Simulation summary

HSE06 gives CaCoGe2Pd [I-4m2] a mean density of states in a window of roughly ±0.2 eV centred on E_F of 0.344 states/eV per atom, an electron spin polarization in an energy window around E_F of 5.05 %, a Hill-averaged shear modulus G_H of 40.83 GPa, an isotropic Young's modulus in the Voigt–Reuss–Hill (VRH) scheme of 106.0 GPa, a c11 of 156.7 GPa and a c12 of 26.35 GPa.

HSE06 predicts that S [Pm-3m] has a bulk modulus B_0 of 98 GPa. As measured, S (orthorhombic, Fddd) has a bulk modulus of 7.7 GPa.

mBJ predicts that Rb2LiCrI6 [P-3m1] has a maximum spin magnetic moment on a single atom of 2.802 Bohr magnetons.

r2SCAN predicts that NaO2Yb [R-3m] has a conduction-band effective mass of 0.40 mₑ.

HSE12 predicts that CdCuGaS3 [Cc] (P1 order with 71% unlike pairs) (remark: doubtful: it includes the strain energy of another functional's geometry) has a ΔE vs. Cm order of 0.627 meV/atom.

evGW0@r2SCAN predicts that C3H6MoN2O6 [P2_1/m] (at 4.5 GPa) has a computed band gap of 5.4 eV.

LAK gives Ag2CO3 [P21/m] a conduction-band effective mass of 0.69 mₑ.

r2SCAN gives body-centered tetragonal In (remark: doubtful: the cell's symmetry or starting geometry may have kept it from a lower structure) a cell parameter a of 3.394 angstrom, a cell parameter along the c axis of 4.573 angstrom and a mean nearest-neighbour distance of 3.315 angstrom. Experiment gives it a = 4.594 Å (A6, 293 K).

r2SCAN gives Al3In4P6Sb [R3m] (on the lattice of In4Al3As6Sb) a mean nearest-neighbour distance of 2.522 angstrom and a P-site bond length averaged over the 4 nearest neighbours of 2.576 angstrom.

EAM (force field) gives Co4Ni4Pt [I4/mmm] (-1.2% uniaxial strain along [100]) a total energy per atom referenced to zero strain of 1.001 meV/atom and a longitudinal stress in uniaxial tension (+) or compression (−) of -2.436 GPa.

rSCAN gives AgAlGeS4 [C2] (remark: doubtful: it includes the strain energy of another functional's geometry) an enthalpy of formation of -0.6 eV atom⁻¹.

r2SCAN gives CuMoTi6 [Pmmm] a mean density of states in a window of roughly ±0.2 eV centred on E_F of 1.242 states/eV per atom, a Hill-averaged shear modulus G_H of 48.54 GPa, an isotropic Young's modulus in the Voigt–Reuss–Hill (VRH) scheme of 129.2 GPa, a ν_H of 0.331, an isotropic aggregate V_P of 5.772 km s⁻¹ and an isotropic aggregate V_S of 2.902 km s⁻¹.

revM06 gives CdCu2HfSe4 [Fmm2] a computed band gap of 3.8 eV.

r2SCAN gives ordered Mg0.5Zn0.5Se [Cm] a ΔE vs. Pmc21 order of 5.156 meV/atom.

MS-PBEl gives FeMo4Nb5 [P4/mmm] a net magnetic moment μ of 0.1 μB/atom.

DD-RSH-CAM predicts that Ba2BiBr [R-3m] (on the lattice of Ba2BiI) has a computed E_g^dir of 1.756 eV.

HSE06+D3 gives Cl2OS [P2_1/c] (at 1 GPa) a computed E_g^dir of 5.067 eV.

r2SCAN predicts that Mg2Zn2S2TeSe [Pm] has a conduction-band effective mass of 0.21 mₑ.

vdW-DF-cx predicts that As3Mo2 [C2/m] has a mean density of states in a window of roughly ±0.2 eV centred on E_F of 0.417 states/eV per atom.

MACE-MPA-0 (machine-learned potential) predicts that CrPbPt6 [P4/mmm] has an enthalpy of formation of -0.2 eV atom⁻¹.

HSE06 gives ordered Cs0.5Rb0.5KPtTe2 [C2] (-0.5% biaxial strain in the (010) plane) a computed band gap of 1.7 eV.

PBEsol predicts that Sb2SrTi [R-3m] has an enthalpy of formation of -0.7 eV atom⁻¹.

PBEsol gives ordered In0.8Ga0.2As0.2Sb0.8 [Imm2] (+1.6% biaxial strain in the (001) plane) a cell volume per atom of 33 A^3/atom.

vdW-DF-cx gives Au4Ag2Bi3 [C2/m] a mean density of states in a window of roughly ±0.2 eV centred on E_F of 0.379 states/eV per atom.